Simulation summary

1. Ti₂Nb₃Co₄CuSi₅ [#119]: r²SCAN cell volume per atom 15 Å^3/atom
2. intermetallic Zr₃Ru₂CuIn₃ [#189], (30-32) surface: r²SCAN E_surf 1.6 J m-2
3. sederholmite (nickel selenide), (20-23) surface: r²SCAN workfunction 5.1 eV
4. lanthanum nickel titanium oxide (La₂NiTiO₆) [#11]: HSE06, on the structure from r2SCAN+U, of the electrons alone, at long wavelengths index of refraction 2.215, Δn 0.061
5. Ba₂C₆F₃ [#164]: r²SCAN net spin moment 0.0 Bohr magnetons per atom
6. Sc2CF [R-3m]: PBEsol density ρ 3.96 g cm⁻³, E_compound − E_competing phases 41 meV atom⁻¹, DOS at EF 0.48 per eV per atom
7. tin antimonide (Sn₄Sb) [#166]: r2SCAN, from the Fermi surface mean plasma energy ħω_p 6.92 eV
8. Ba2SrRuH6O [P4/mbm]: r2SCANh formation energy from the elements -1.0 eV atom⁻¹
9. intermetallic WMo₂Re [#225]: r²SCAN density ρ 15.06 g cm⁻³, E_compound − E_competing phases 53 meV atom⁻¹, energy of cohesion 6.65 eV atom⁻¹, DOS at EF 0.84 per eV per atom
10. La438 (La₄Ni₃O₈) [#139]: r2SCAN+U largest atom-resolved magnetic moment 1.39 μB, saturation magnetization 0.00 T, energetic preference for ferromagnetism over the lowest-lying alternative ordering -64 meV per magnetic atom
11. lithium manganese fluoride (Li₂MnF₄) [#91], (110) surface: r2SCAN+U ionization potential 5.4 eV
12. MgAl3NOF12 [Cm]: the Bethe-Salpeter equation for an X-ray absorption spectrum (on r2SCAN's bands) X-ray absorption cross section at the first maximum of the nitrogen K edge from the Bethe–Salpeter equation 16.8 Mb
13. indium niobium bromide (InNbBr₆) [#149]: r2SCAN+rVV10 formation energy from the elements -1.0 eV atom⁻¹
14. KAu5 [P6/mmm]: r²SCAN computed band gap 0.0 eV
15. VMoO₅F [#7]: r²SCAN cell volume per atom 13 Å^3/atom
16. copper gold vanadium selenide (Cu₂AuVSe₄) [#111], temperature: 600, bands: hse06, carriers: holes, doping: 19: strained cells' levels (r2SCAN, without spin-orbit coupling) hole deformation potential 1.1 eV
17. palladium gold telluride (PdAu₂Te₆) [#162]: r2SCAN+rVV10 density ρ 9.22 g cm⁻³, E_compound − E_competing phases 7 meV atom⁻¹, energy of cohesion 3.17 eV atom⁻¹, DOS at EF 0.51 per eV per atom
18. CaAl₉Bi₂Sb₇Te [#160]: r2SCANh net spin moment 0.0 Bohr magnetons per atom
19. intermetallic CoNi₆Pd [#225]: r²SCAN computed band gap 0.0 eV
20. ordered Na₂SnSbI₀.₅Br₀.₅ [#160], temperature: 600, bands: hse06, carriers: electrons, doping: 19: AMSET without the carriers' screening of phonons (r2SCAN's bands fitted to HSE06's, with spin-orbit coupling) AMSET-calculated electron mobility μe at 600 K 41 cm2/V·s, AMSET-calculated n-type mobility at 600 K along the axis with the second-highest mobility 57 cm2/V·s, Fröhlich scattering fraction for electrons in the impurity-free crystal at 600 K 89 %, 1/τ_POP (electrons, pure crystal, 600 K) 122.1 per ps, electron drift mobility μ computed using AMSET at a carrier density of 10¹⁹ cm⁻³ and 600 K 36 cm2/V·s, n-type electrical conductivity from AMSET at a carrier density of 10¹⁹ cm⁻³ and T = 600 K 58 S/cm
21. silicon phosphide (SiP) [#188], carriers: electrons: HSE06 with spin-orbit coupling where it matters, at 300 K electron density-of-states effective mass (HSE06) 3.15 m₀
22. ZnAs [Pbca], temperature: 900, bands: hse06, carriers: holes, doping: 19: r2SCAN's bands fitted to HSE06's (with spin-orbit coupling) band-gap energy of the bands employed, from HSE06 with spin-orbit coupling (SOC) 0.91 eV
23. MgIn2Se3 [P3m1]: r²SCAN net spin moment 0.0 Bohr magnetons per atom
24. gallium germanide (GaGe₂) [#141], wavelength: 830, thickness: 10: r2SCAN, from the optical spectrum Drude plasma frequency 4.72 eV
25. Rb3LiBr4 [P4/nmm]: r2SCAN+rVV10 cell volume per atom 35 Å^3/atom
26. copper zinc fluoride (CuZnF₄) [#12]: r2SCAN+U largest atom-resolved magnetic moment 0.81 μB, saturation magnetization 0.00 T, energetic preference for ferromagnetism over the lowest-lying alternative ordering -2 meV per magnetic atom
27. neodymium hafnium oxide (Nd₄Hf₃O₁₂) [#148], temperature: 300: Boltzmann equation in PET-OMat, on a structure that the potential relaxed and DFT didn't coherence (tunnelling) conductivity normalised to total κL at 300 K (BTE, MLIP force constants) 26.86 %, relative contribution of four-phonon processes to the scattering of heat-carrying modes at 300 K, from the Boltzmann transport equation with a machine-learned potential 13.9 %, phonon MFP at 50% of cumulative κL at 300 K from the Boltzmann transport equation with an MLIP 8.6 nm, a-axis lattice thermal conductivity at 300 K (BTE, machine-learned potential) 2.72 W m⁻¹ K⁻¹, b-axis lattice thermal conductivity at 300 K (machine-learned interatomic potential, phonon BTE) 2.72 W m⁻¹ K⁻¹, lattice thermal conductivity along the c axis at 300 K (BTE, MLIP) 1.66 W m⁻¹ K⁻¹
28. Na4PoO5 [P-1]: r²SCAN density ρ 4.93 g cm⁻³, E_compound − E_competing phases -66 meV atom⁻¹, energy of cohesion 3.57 eV atom⁻¹
29. scandium gold antimonide (Sc₃Au₃Sb₄) [#220], temperature: 300, bands: hse06, carriers: holes, doping: 19: strained cells' stresses (r2SCAN) longitudinal elastic modulus (AMSET input) 137 GPa
30. lithium antimonate (LiSbO₃) [#161]: r²SCAN net spin moment 0.0 Bohr magnetons per atom
31. KNaNi2O4 [P21/c]: r2SCAN+U modulus of rigidity 72 GPa, modulus of elasticity in tension 181 GPa
32. LiZnInAsP [#156]: r²SCAN net spin moment 0.0 Bohr magnetons per atom